DFT results

r²SCAN+rVV10 gives orthorhombic CuI2O2Rb4 (space group Fmmm, #69) a density of 3.99 g/cm³, a formation energy with respect to competing phases of 52 meV/atom and a cohesive energy Ec of 3.16 eV atom⁻¹.
r²SCAN predicts that tetragonal CeRbSe4 (space group P4/nbm, #125) has an average volume per atom of 30 Å^3/atom.
r²SCAN+rVV10 gives trigonal Br6Cs2NbV (space group P-3m1, #164) a net magnetization of 0.0 μB per atom.
r²SCAN+rVV10 gives rhombohedral Cl6CuFeRb2 (space group R-3m, #166) an average volume per atom of 24 Å^3/atom.
r²SCAN+rVV10 predicts that trigonal potassium nickel(IV) periodate (KNiIO6) (space group P312, #149) has a ΔEf of -0.9 eV atom⁻¹.
r²SCAN gives hexagonal CsO2Tm (space group P63/mmc, #194) an average volume per atom of 18 Å^3/atom.
HSE06 predicts that layered perovskite La2O10Rb2Ti3 has a theoretical lowest direct bandgap of 3.72 eV.
r²SCANh predicts that rhombohedral Cl6Li3Tl (space group R3, #146) has a ΔEf of -1.6 eV atom⁻¹.
TASK predicts that tetragonal Ag2LiO4S (space group I4/mmm, #139) has a theoretical Eg,dir^TASK − Eg,fund^TASK of 0.00 eV.
r²SCAN gives monoclinic MnNbO4 (space group P21/c, #14) a net magnetization of 0.0 μB per atom.
r²SCAN predicts that tetragonal BeCY (space group P4/nmm, #129) has an average volume per atom of 13 Å^3/atom.
r²SCAN+rVV10 predicts that rhombohedral GeK2Lu2Se5 (space group R3m, #160) has a density of 5.60 g/cm³, a formation energy with respect to competing phases of 33 meV/atom and a cohesive energy Ec of 4.47 eV atom⁻¹.
PBE gives orthorhombic TiWZr (space group Imma, #74) a net magnetization of 0.0 μB per atom.
TASK predicts that orthorhombic calcium metaborate (CaB2O4) (space group Aea2, #41) has a theoretical Eg,dir^TASK − Eg,fund^TASK of 0.05 eV.
r²SCAN gives rock-salt NaF (space group Fm-3m) a B0 of 55 GPa, a shear modulus μ of 36 GPa and an E of 88 GPa. When it is measured, the bulk modulus is 48.5 GPa, the shear modulus is 31 GPa (polycrystal, 298 K) and the Young's modulus is 77 GPa (cubic, 293 K, polycrystal average from single-crystal data).
r²SCAN predicts that tetragonal Mn2RhZn (space group I4/mmm, #139) has a net magnetization of 0.0 μB per atom.